Simulation summary

LAK on r2SCAN geometries run on amorphous InGaZnO4 quenched at 3 K/ps, In atom (neighbours O at 2.09, 2.13, 2.24, 2.26, 2.27 and 2.29 Å; nearest metal Ga at 3.07 Å; 4.62 Å from the defect) at an O vacancy (charge +1; the missing O was bonded to 3 In; nearest metals In at 1.8 Å, In at 2.3 Å, In at 2.4 Å, Ga at 2.9 Å and Ga at 3.5 Å) (remark: not checked against measurements; a learned potential made the glass; it may ionize in a larger cell; the isotropic part lacks core polarization; this form is never the stable one in HSE06) finished: isotropic ¹¹⁵In hyperfine coupling = 119 MHz, principal ¹¹⁵In hyperfine value (smallest in size) = 117 MHz, principal ¹¹⁵In hyperfine value (middle in size) = 117 MHz, principal ¹¹⁵In hyperfine value (largest in size) = 123 MHz
r2SCAN-D4//ωB97X-D3(BJ) run on dissociative electron attachment to gas-phase CoBr producing Co⁻ and Br (remark: not checked against measurements; the double hybrid and the other functionals disagree) finished: thermochemical threshold energy at 0 K = 2.55 eV
transition-state theory on rev-vdW-DF2//r2SCAN+rVV10 run on clean (110) surface of tungsten, reaction Hf(OtBu)4 → C16H35HfO4* + H* (by C-H scission; Hf(OtBu)4 = tetrakis(tert-butoxo)hafnium) at a full inhibitor layer of acetic acid (bound by AcOH → C2H3O2* + ½ H2; 7.4 per nm²), 1.48 nm² surface unit cell, gas-phase pressure of 10 Pa (remark: not checked against measurements; from a constrained structure, not a true saddle; the inhibitors move aside, over an unknown barrier; with estimated vibrations) finished: Arrhenius activation energy of the reaction from the adsorbed state (250 °C) = 5.36 eV, log10 of the rate constant of the reaction from the adsorbed state in s⁻¹ (250 °C) = -41.9, log10 of the reaction probability per collision (250 °C) = -57.8
ωB97M-V//ωB97X-D3(BJ) run on the gas-phase dissociation GeH2MeCl⁻ → GeHMeCl + H⁻ (remark: not checked against measurements; the ion is at best metastable; a dipole-bound anion wouldn't show in this basis) finished: dissociation energy at 0 K = 2.71 eV
rev-vdW-DF2 run on Mo(111) slab with an OH adsorbate layer, in-plane cell area 1.2 nm² finished: work function (7.5 per nm²) = 3.66 eV, mean Bader charge per adsorbate (7.5 per nm²) = -0.61 e, work function (9.2 per nm²) = 4.40 eV, mean Bader charge per adsorbate (9.2 per nm²) = -0.57 e, work function (11.6 per nm²) = 4.52 eV, mean Bader charge per adsorbate (11.6 per nm²) = -0.57 e
detailed balance with unit sticking on r2SCAN+rVV10//rev-vdW-DF2 run on CH3CCH on Al/Ni-terminated NiAl(110) (remark: the same calculation in rev-vdW-DF2 missed its lab check on binding energies) finished: log10 of the desorption rate constant in s⁻¹ (200 °C) = -6.5, log10 of the desorption rate constant in s⁻¹ (300 °C) = -2.4, log10 of the desorption rate constant in s⁻¹ (400 °C) = 0.5
r2SCAN on HSE06 geometries run on β-Si3N4 in P63/m, Si-site Zn (ZnSi), charge 0, spin 1, about Cs symmetry, nucleus: Zn with 4 N at 1.89 to 1.99 Å, part of the defect, 1.95 Å from the atom with the most spin (remark: the sign means little, as η is near 1) finished: quadrupole coupling eQVzz/h of ⁶⁷Zn = 15.7 MHz
ωB97M-V//ωB97X-D3(BJ) run on gaseous Ni(CO)3(CNMe), name: tricarbonyl(methyl isocyanide)nickel (remark: not checked against measurements; far from the other functionals; the double hybrid and the other functionals disagree) finished: adiabatic ionization energy = 6.82 eV
ωB97M-V/SMD//B3LYP-D4 run on the second intermediate in the aqueous cleavage of the Si-O bond of Si(CH2SiH3)(OH)2-OSiH3 (a cluster model of a low-k film or a silane's monolayer) by HF2⁻, 3 further explicit waters, etchant at 1 mol/L, associative path; at this point: adduct finished: Si-O Wiberg bond order (bond to the leaving group) = 0.52, intrinsic atomic orbital charge on the central Si = 1.80 e, intrinsic atomic orbital charge on the leaving O = -1.02 e, Si-F Wiberg bond order (new bond) = 0.41
r2SCAN ΔSCF on r2SCAN+rVV10 geometries run on pristine rhodium (111) substrate, surface Rh atom (bonded to 9 Rh, and to O of the adsorbate; 0.1 Å above the adsorbate-free surface's top heavy atom; one of 3 alike) beside reacted N2O (split into N2 (on Rh) and O (on Rh)), coverage 1.01 × 10¹⁴ cm⁻² (remark: other products may be lower) finished: core-level Rh 3d5/2 binding energy (from the Fermi level, calibrated to one measured line) = 307.10 eV, core-level Rh 3d5/2 binding-energy shift (relative to the substrate's own line) = -0.12 eV, initial-state part of the Rh 3d5/2 shift (relative to the substrate's own line) = -0.20 eV, final-state (screening) part of the Rh 3d5/2 shift (relative to the substrate's own line) = 0.08 eV
dielectric-dependent range-separated hybrid r2SCAN run on interstitial W atom inside a free-standing 2H-WSe2 monolayer at +4% biaxial strain finished: most stable charge with Fermi level in mid gap = 0.00 e, highest stable charge = 1 e, lowest stable charge = -1 e
r2SCAN+rVV10 run on ScF3(100), fivefold site, ligand transfer F* + HCl → Cl* + HF, which hands Cl to a top Sc atom (originally bonded to 5 F), surface area of 1.62 nm² per cell (remark: the saddle covers only a later part of the step; the saddle may be that of another motion) finished: Cl-Sc distance at the transition state (a bond that the reaction forms) = 2.53 Å, H-F distance at the transition state (a bond that the reaction forms) = 0.93 Å, H-Cl distance at the transition state (a bond that the reaction breaks) = 3.40 Å, F-Sc distance at the transition state (a bond that the reaction breaks) = 2.37 Å, lower bound on the transition state's imaginary frequency = 220 cm-1